First-principles data

Formula	Case	Method	Remark	Result
InGaZnO4 (amorphous)	reaction In-O + NH3 → In-NH2 + H-O of one molecule with one In-O bond, one representative scissile bond (2.14 Å), attacked In centre bound to 6 O, leaving-group O bound to 1 Ga and 2 In at 120° and 131° to the scissile bond	PBE0-D3(BJ) on r2SCAN+rVV10 geometries	a learned potential made the glass	computed supercell bandgap at the Γ point prior to insertion of the molecule 3.34 eV; computed Eg (supercell, Γ, pre-reaction complex) 3.30 eV; computed Γ-point band gap of the cell at the transition state 3.38 eV; computed zone-center band gap of the reacted supercell 3.43 eV
amorphous SiOCN with 11 at.% H (Si40O40N18C10H14 model)	reaction Si-O + HBr → Si-Br + H-O of one molecule with one Si-O bond, at a typical Si–O–Si linkage of 120°, breaking bond 1.62 Å, target Si bonded to 3 O and 1 N, leaving O to 2 Si	PBE0-D3(BJ) on r2SCAN+rVV10 geometries	the glass is a bond-switching model	computed supercell bandgap at the Γ point prior to insertion of the molecule 6.67 eV; computed Eg (supercell, Γ, pre-reaction complex) 6.66 eV
Nb2O5 (amorphous)	reaction Nb-O + H2 → Nb-H + H-O of one molecule with one Nb-O bond, scission of a representative 2 Å bond, with 6 O around the attacked niobium and 2 Nb subtending 163° at the leaving oxygen	PBE0-D3(BJ) on r2SCAN+rVV10 geometries	a learned potential made the glass; reducing the cations instead may be far more favourable; the attacked bond doesn't fully break; a higher saddle may lie on the way	computed Γ-point band gap of the cell at the transition state 4.35 eV
a-BN with sp² hybridization	reaction B-N + HBr → B-Br + H-N of one molecule with one B-N bond, for one representative 1.44 Å B–N bond, attacked B coordinated by 3 N, leaving N by 3 B, at 110° and 119° to the breaking bond	PBE0-D3(BJ) on r2SCAN+rVV10 geometries	the glass is a bond-switching model; the highest of 3 saddles	computed Γ-point band gap of the cell at the transition state 4.09 eV